According to optPBE-vdW, BaAgSeF (P4/nmm) (remark: doubtful: it includes the strain energy of another functional's geometry) has a formation energy of -2.17 eV per atom.

At the DFT-LDA level, a V_Zn⁰ center (site 2 of 3) in Zn6Se5Te (P31m) (vs. pure elements, 36 atoms/cell) (remark: doubtful: it includes the strain energy of another functional's geometry) shows a formation energy of 3.22 eV.

At the DFT-LDA level, a sheet of In3GaSe4 (Cm) (1 layer) shows an electron effective mass of 0.16 electron masses.

At the mBEEF level, Chevrel-phase SrMo6S8 shows a density of states within about 0.4 eV of the Fermi level of 0.511 states/eV per atom.